First-principles data

Q: What does r²SCAN+U+rVV10 give for C2 Cr1 Mg1 O6 (P-1)?
A: The cell volume per atom is 11.2 Å³/atom.

Task: estimate the DFT-r2SCAN result for the B1 N2 O3 Y3 (11-20) surface (P-6m2).
Answer: specific surface energy 1.12 J/m^2

Task: estimate the PBEsol+DMFT at 600 K with a fixed double counting result for Fe6 In1 Sn1 (P-6m2) (double counting: fixed, bands: pbesol, kelvin: 600).
Answer: magnetic-ion contribution to the states at the poorer edge of the DMFT gap (0 if there is no gap or a wide band sets it) 0.00 % and site-averaged persistent magnetic moment μ_Fe in DMFT 1.92 μB

Task: estimate the DFT-r2SCAN result for Cr2 Sc1 Zn1 (P4/nmm).
Answer: cell volume per atom 15.9 Å³/atom

Task: estimate the DFT-r2SCAN result for the Fe8 Hf2 Ta1 Zr1 (0001) surface (P3m1).
Answer: specific surface energy 2.51 J/m^2

Task: estimate the DFT-r2SCAN result for Re1 Si1 W2 (P4_2/mmc).
Answer: cell volume per atom 14.6 Å³/atom

Q: What does DFT-r2SCAN give for Cu2 O2 Zn1 (P2_1)?
A: The calculated energy band gap is 0.00 eV.

Q: What does PBEsol+DMFT at 600 K with a fixed double counting, paramagnetic give for Fe4 Hf1 Mn3 Ta3 Zn1 (P3m1) (double counting: fixed, bands: pbesol, kelvin: 600)?
A: The gap in the paramagnetic DMFT spectral function is 0.0 eV, the DMFT mass enhancement is 1.92, the γ_DMFT per f.u. is 87.1 mJ/(mol K²), the largest long-time local moment (z component, paramagnetic DMFT) is 0.86 μB and the largest DMFT instantaneous on-site magnetic moment (z component) is 2.20 μB.

Task: estimate the r²SCAN+rVV10 result for TlAgSn2Te2 (P3m1).
Answer: magnetization M 0.00 Bohr magnetons per atom

Task: estimate the DFT-r2SCAN result for Be6 C2 Mg1 N2 (P-4m2).
Answer: G-modulus 159 GPa and Young's modulus E 370 GPa

Q: What does DFT-r2SCAN give for Hf1 Nb1 Ni2 (Pm)?
A: The formation energy per atom is -0.32 eV per atom.

Q: What does r²SCAN+U give for Mg6Mo2O9 (P-31m)?
A: The mass density is 4.63 g cm⁻³ and the formation energy with respect to competing phases is 27 meV per atom.

Task: estimate the DFT-r2SCAN result for Ag2 Mg3 W5 (Imma).
Answer: calculated energy band gap 0.00 eV

Task: estimate the DFT-r2SCAN result for the N1 V1 (20-21) surface (P6_3/mmc).
Answer: specific surface energy 2.47 J/m^2

Q: What does r²SCAN+rVV10 give for the Bi1 Mg1 Zn1 (01-11) surface (P-3m1)?
A: The work function Φ is 3.32 eV.

Q: What does r²SCAN+rVV10 give for Mo4N3 (Imm2)?
A: The magnetization M is 0.00 Bohr magnetons per atom.

Task: estimate the r²SCAN+rVV10 result for Co2 Nb1 Te6 (P6_3/mcm).
Answer: cell volume per atom 27.9 Å³/atom

Q: What does DFT-r2SCAN give for the Co1 Ir2 (10-10) surface (P6_3mc)?
A: The specific surface energy is 2.48 J/m^2.

Task: estimate the r²SCAN+DMFT at 600 K with a fixed double counting result for As1 Ir1 Mn4 Ni1 (P4/mmm) (double counting: fixed, kelvin: 600).
Answer: magnetic-ion contribution to the states at the poorer edge of the DMFT gap (0 if there is no gap or a wide band sets it) 0.00 %

Task: estimate the DFT-r2SCAN result for Al1 Gd1 O2 (P2_1/c).
Answer: cell volume per atom 12.7 Å³/atom

Q: What does DFT-HSE06 give for SrLa2Al2CrO9 (I4/mmm)?
A: The magnetization M is 0.00 Bohr magnetons per atom.

Task: estimate the r²SCAN+rVV10 result for As4 Cd1 Th5 (I4/m).
Answer: G-modulus 45 GPa and Young's modulus E 116 GPa

Task: estimate the DFT-r2SCAN result for Ru2 Sc1 Si2 Sm1 (P4/nmm).
Answer: formation energy per atom -0.85 eV per atom

Task: estimate the DFT-r2SCAN result for the (110) surface of Pa3C4 (I-43d).
Answer: specific surface energy 0.87 J/m^2

Task: estimate the DFT-r2SCAN result for Mo2 N4 Ni3 (P-1).
Answer: cell volume per atom 9.6 Å³/atom

Q: What does r²SCAN+rVV10 give for Au2 Hf1 S3 (R-3m)?
A: The magnetization M is 0.00 Bohr magnetons per atom.

Task: estimate the DFT-HSE06 result for Ba3Mo2O5Cl2 (I4/mmm).
Answer: largest site-resolved magnetic moment 1.38 μB and μ_0M_s 0.00 T

Task: estimate the r²SCAN+rVV10 result for Ga1 Sb1 Si2 (P-42m).
Answer: calculated minimum vertical gap between the valence and conduction bands 0.11 eV

Q: What does DFT-r2SCAN give for Mo1 O5 Sr2 (Pna2_1)?
A: The magnetization M is 0.00 Bohr magnetons per atom.

Task: estimate the DFT-r2SCAN result for LiFeAlTe4 (Pc).
Answer: largest site-resolved magnetic moment 3.41 μB, μ_0M_s 0.00 T, unsigned degree of spin polarisation at E_F 0.00 % and ferromagnetic stabilization energy relative to the lowest competing magnetic order -228 meV per magnetic atom

Q: What does r²SCAN+U give for Cu3 Mn1 O9 Rh4 (P-6m2)?
A: The net magnetic moment per magnetic atom with unconstrained spin directions is 0.00 μB.

Q: What does r²SCAN+rVV10 give for CuMnVSe4 (I222)?
A: The magnetization M is 0.00 Bohr magnetons per atom.